Task: estimate the PBEsol result for Nb3 Pt1 Rh2 in No. 123.
Answer: out-of-plane (c-axis) ρλ product 7.632 10⁻¹⁶ Ω m², Poisson's ratio from the Hill-averaged bulk and shear moduli 0.327, polycrystalline longitudinal elastic wave velocity vl 5.576 km s⁻¹, transverse acoustic velocity vT in polycrystalline form 2.826 km s⁻¹ and elastic-constant Debye temperature TD 378.4 K

Task: estimate the PBEsol result for SrPtSn in P4/nmm.
Answer: out-of-plane (c-axis) ρλ product 39.58 10⁻¹⁶ Ω m²

Q: What does PBEsol give for TiNi2Al3 in P-3m1?
A: The out-of-plane (c-axis) ρλ product is 8.878 10⁻¹⁶ Ω m².

Q: What does PBEsol give for LaSc2N in R-3m?
A: The out-of-plane (c-axis) ρλ product is 26.44 10⁻¹⁶ Ω m².

Task: estimate the PBEsol result for C2 Nb3 in No. 160 (constrained to the Zr3C2 lattice).
Answer: out-of-plane (c-axis) ρλ product 16.34 10⁻¹⁶ Ω m²

Q: What does PBEsol give for magnesium germanide in No. 129?
A: The out-of-plane (c-axis) ρλ product is 34.65 10⁻¹⁶ Ω m².

Task: estimate the PBEsol result for Zr2TiAu in P4/mmm (on the lattice of Zr2TiCu).
Answer: out-of-plane (c-axis) ρλ product 28.61 10⁻¹⁶ Ω m²

Task: estimate the r2SCAN result for Ag1 In2 Pt1 in No. 123.
Answer: out-of-plane (c-axis) ρλ product 11.46 10⁻¹⁶ Ω m²

Task: estimate the r2SCAN result for Zr2ZnGa3 in R-3m.
Answer: out-of-plane (c-axis) ρλ product 27.15 10⁻¹⁶ Ω m²

Q: What does PBEsol give for C3 V1 Zr2 in No. 139 (constrained to the Zr2TiC3 lattice)?
A: The out-of-plane (c-axis) ρλ product is 11.93 10⁻¹⁶ Ω m².

Q: What does r2SCAN give for SrSn2 in I41/amd?
A: The out-of-plane (c-axis) ρλ product is 20.27 10⁻¹⁶ Ω m².

Q: What does PBEsol give for Mo4 Ru1 V1 in No. 123 (constrained to the Nb4VRu lattice)?
A: The out-of-plane (c-axis) ρλ product is 19.25 10⁻¹⁶ Ω m².

Task: estimate the PBEsol result for CaGa4 in I4/mmm (on the lattice of BaGa4).
Answer: out-of-plane (c-axis) ρλ product 20.26 10⁻¹⁶ Ω m²

Task: estimate the r2SCAN result for Ir1 Rh1 Ti4 in No. 123.
Answer: out-of-plane (c-axis) ρλ product 24.28 10⁻¹⁶ Ω m²

Task: estimate the r2SCAN result for Au1 N1 Ni1 Sr2 in No. 123.
Answer: out-of-plane (c-axis) ρλ product 10.67 10⁻¹⁶ Ω m²

Q: What does PBEsol give for Nb2 Ni1 Ti1 in No. 99?
A: The out-of-plane (c-axis) ρλ product is 18.17 10⁻¹⁶ Ω m².

Task: estimate the PBEsol result for Ge1 Si1 Ti1 in No. 123 (constrained to the WGeSi lattice).
Answer: out-of-plane (c-axis) ρλ product 10.32 10⁻¹⁶ Ω m²

Task: estimate the r2SCAN result for S3 Sr2 Y1 in No. 164 (constrained to the Ca2YS3 lattice).
Answer: out-of-plane (c-axis) ρλ product 106.3 10⁻¹⁶ Ω m²

Q: What does r2SCAN give for Ge1 Ta2 Ti3 in No. 166 (constrained to the Ta2V3Ge lattice)?
A: The out-of-plane (c-axis) ρλ product is 14.56 10⁻¹⁶ Ω m².

Q: What does r2SCAN give for LaAg3Zn2 in P6/mmm?
A: The out-of-plane (c-axis) ρλ product is 8.452 10⁻¹⁶ Ω m².

Q: What does PBEsol give for La2 Ni2 P1 Si1 in No. 187 (remark: doubtful: two programs disagree under PBEsol)?
A: The out-of-plane (c-axis) ρλ product is 180.8 10⁻¹⁶ Ω m².

Task: estimate the PBEsol result for P2 Pt3 in No. 115.
Answer: out-of-plane (c-axis) ρλ product 12.53 10⁻¹⁶ Ω m²

Task: estimate the r2SCAN result for Al2 La1 Si2 in No. 164.
Answer: out-of-plane (c-axis) ρλ product 68.17 10⁻¹⁶ Ω m²

Task: estimate the r2SCAN result for S1 Zr2 in No. 194.
Answer: out-of-plane (c-axis) ρλ product 22.90 10⁻¹⁶ Ω m²